First-principles data

Calculations on a (010) slab of Hf<sub>3</sub>BN<sub>2</sub> (Immm, no. 71) with PET-MAD yield an adsorption energy of whole N2 by a learned potential, which relaxed the structures of -0.93 eV.
Calculations on a (10-1) slab of Zr<sub>4</sub>Co<sub>2</sub>In<sub>5</sub> (P2/m, no. 10) with PET-MAD yield an adsorption energy of whole N2 by a learned potential, which relaxed the structures of -0.36 eV.
With PET-MAD, we obtain for a (110) slab of FeCo<sub>4</sub>Ga<sub>3</sub> (P4/mmm, no. 123) an adsorption energy of whole N2 by a learned potential, which relaxed the structures of -0.92 eV.
Calculations on a (010) slab of La<sub>2</sub>Rh<sub>5</sub>B<sub>4</sub> (Fmmm, no. 69) with PET-MAD yield an adsorption energy of whole N2 by a learned potential, which relaxed the structures of -2.38 eV.